Simulation summary

According to r2SCAN+rVV10, a free-standing (110) film of 12 cation layers cut from monoclinic (P21/c) ZrO2 (bare) (remark: not checked against measurements) has an E<sub>surf</sub> (mean of both faces) of 1.72 J m⁻², an energy difference E − E<sub>m</sub> (m: bulk monoclinic P21/c phase) of 344.0 meV per cation and an abs(E<sub>vac</sub>(top face) − E<sub>vac</sub>(bottom face)) of 0.00 eV.

At the r2SCAN on r2SCAN+rVV10 geometries level, an unsupported 6-cation-layer HfO<sub>2</sub> (110) slab cleaved from the tetragonal P42/nmc phase (indexed on a 3.6 × 3.6 × 5.2 Å cell, with 1 H2O taken up on each face per 26 Å² cell) (remark: the same calculation in r2SCAN+rVV10 missed its lab check; it may have no barrier to the lower form; only metastable) shows an E<sub>surf</sub> (mean of both faces, relative to the crystal and free H2O at 0 K) of 0.78 J m⁻².

According to r2SCAN on r2SCAN+rVV10 geometries, an unsupported 7-cation-layer Hf<sub>0.5</sub>Zr<sub>0.5</sub>O<sub>2</sub> (011) slab cleaved from the antipolar Pbca phase (indexed on a 10.0 × 5.2 × 5.1 Å cell, Hf and Zr in alternate planes, bare) (remark: not checked against measurements) has an E<sub>surf</sub> (mean of both faces) of 1.80 J m⁻², an energy difference E − E<sub>m</sub> (m: bulk monoclinic P21/c phase) of 627.5 meV per cation, a parent bulk phase energy with the monoclinic (P21/c) bulk set to zero of 40.9 meV per cation and an abs(E<sub>vac</sub>(top face) − E<sub>vac</sub>(bottom face)) of 0.04 eV.